Calculated properties

## a-InGaZnO4 obtained at a quenching rate of 3 K ps⁻¹, O atom (bonded to 2 In and 3 Zn; to 2 In and 2 Zn without the defect; 2.48 Å from the defect) at an O vacancy holding one H (charge +1; as H on metal; the missing O was bonded to 1 In, 1 Ga and 2 Zn; nearest metals Zn at 1.7 Å, Zn at 1.8 Å, Ga at 2.1 Å, In at 3.0 Å and Zn at 3.2 Å)
r²SCAN results
remark: such values missed their lab check; a learned potential made the glass; includes a lasting rearrangement of the glass
quadrupole coupling C_Q of ¹⁷O: 1.85 MHz
field-gradient asymmetry η: 0.87